Computed values

| Formula | Space group | Theory | Remark | Excess enthalpy over a mechanical mixture of P3m1 InGa₃Te₂S₂ and P3m1 InAl₃Te₂S₂ [meV per atom] |
|---|---|---|---|---|
| ordered In₀.₂₅Al₀.₁₂₅Ga₀.₆₂₅Te₀.₅S₀.₅ | Cm | r2SCAN+D3(BJ) | - | -14.20 |
| ordered In₀.₂₅Al₀.₆₂₅Ga₀.₁₂₅Te₀.₅S₀.₅ | Cm | LC-ωPBE+SOC | doubtful: it includes the strain energy of another functional's geometry | 4.102 |
| In2Al3Ga3Te4S4 | Cm | LC-ωPBE+SOC | doubtful: it includes the strain energy of another functional's geometry | -9.089 |